First-principles data

When the reaction [C6H13S]* + Ru(EtCp)2 → EtCp* + [C6H13S]Ru(EtCp) (Ru(EtCp)2 = bis(ethylcyclopentadienyl)ruthenium) at a full inhibitor layer of hexanethiol (bound by HexSH → C6H13S* + ½ H2; 5.6 per nm²) on bare TiN(100) slab (1.78 nm² cell, gas at 10 Pa) is calculated with transition-state theory on r2SCAN+rVV10 (remark: not checked against measurements; a surface atom is drawn up, over an unknown barrier; from a constrained structure, not a true saddle; its electronic state is in doubt; with estimated vibrations), the log10 of the prefactor of the reaction from the adsorbed state in s⁻¹ at 250 °C is 13.5 and the common logarithm of the forward reaction rate coefficient (per second, from the adsorbed state) at 250 °C is -88.0. When H diffusing interstitially in aluminum nitride (AlN) (path: the lowest for long-range travel along one line, charge -1) is calculated with HSE06 (remark: not checked against measurements), the activation energy for migration is 1.81 eV, the migration volume (positive if pressure raises the barrier) is 0.3 Å³, the strain derivative of the migration barrier for biaxial strain in the (001) plane (tensile positive) is -199 meV/% and the change in migration barrier per unit tensile strain, uniaxial stress along [100] is -71 meV/%. When the band of the rock of SiH3 bonded to Si (2 modes per cell) at the reacting site after the step Si2H6(g) → Si2H5* + H* (at two bonded surface atoms (bare Ge and bare Ge)) on otherwise H-covered Ge(110) (1.4 nm² cell) is calculated with rev-vdW-DF2 (remark: the product may have lower forms), the intensity-weighted band center in the harmonic approximation is 474 cm-1. We ran r2SCAN+rVV10 on a full inhibitor layer of hexamethyldisilazane (bound by SiMe3(NHSiMe3) + H* → SiC3H9* + SiC3H11N) on amorphous HfO2 with 6.7 OH/nm² (1.19 nm² cell, 2.5 molecules per nm²) (remark: this method missed its lab check on layers' densities and losses; one patch of a glass that a learned potential made; this layer may not form) and found that its average ΔE of reaction per molecule is -0.75 eV and its ΔE_rxn for re-adsorbing the most weakly bound molecule is -0.59 eV. When SiH2 surface species on a NbSi2(10-12) slab with silicon termination is calculated with rev-vdW-DF2, the net Bader charge of the adsorbate is -0.29 e, the adsorption-induced work function change at a coverage of one adsorbate per 1.53 nm² is -0.17 eV and the maximum harmonic vibrational wavenumber of the adsorbate is 2112 cm-1. We ran r2SCAN+rVV10 on ZrO2 (polar orthorhombic Pca2₁) doped with Yb on 6.25% of the cation sublattice and charge-balanced by vacancies on 1.56% of O sites (stress-free, one quasi-random Zr30Yb2O63 cell, single domain, axis 1 the long one and 3 along the polarization as counted from fluorite) and found that its e33 (clamped-ion) is 0.61 C/m², its internal-strain contribution to the piezoelectric constant e33 is -2.06 C/m² and its clamped-ion C33 is 418 GPa. We ran r2SCAN on a hydroxyl's H at interstitial H (charge -1; with two electrons trapped on metals) in amorphous form of InGaZnO4 (remark: such values missed their lab check, which had only other elements; a learned potential made the glass; some sites may ionize in a larger cell; some sites aren't minima in HSE06; most sites include a lasting rearrangement of the glass; most sites are probably less stable than at charge +1) and found that its magnitude of the ²H NQCC C_Q, 14-site average for O–H groups bound through O to 1 In and 2 Zn is 0.257 MHz. When Bi at the Cu/α-Al2O3 coincidence phase boundary, (111) plane of Cu against the Al-terminated (0001) plane of α-Al2O3 (one solute atom per 0.72 nm², matched at 13:4 surface cells, rotated by 13.9°, Al2O3 strained by -4.2% and -4.2%) is calculated with r2SCAN (remark: this method missed its lab check; an idealized interface, with no sites tried inside the Al2O3; the cell's two interfaces act on each other across the thin layer; the fracture surfaces are metastable), the Rice-Wang embrittlement energy per solute atom, signed negative for embrittlers and positive for cohesion enhancers, solute ending up on the Cu fracture surface is -2.02 eV and the ΔW_sep per unit area, solute staying with the Cu slab on separation is -0.45 J m⁻².